| compound | symmetry | functional | result |
|---|---|---|---|
| Ti2N2ICl | #59 | r²SCAN | theoretical density 4.06 g/cm3; energy above the convex hull of competing phases 16 meV atom⁻¹; DOS at EF 0.096 per eV per atom |
| SrSbAs2 | #12 | r²SCAN | theoretical density 5.34 g/cm3; energy above the convex hull of competing phases 7 meV atom⁻¹; atomization energy per atom 3.21 eV per atom; DOS at EF 0.044 per eV per atom |